DFT results

We ran PBE0-D3(BJ) on gaseous RuBr3 and found that its d_min(Ru-Br), central atom to ligand is 2.303 angstrom, its longest ruthenium-bromine distance from centre to ligand is 2.340 angstrom, its intrinsic atomic orbital (IAO) charge of the central Ru atom is 0.81 e and its QTAIM atomic charge q(Ru) at the central atom is 0.96 e.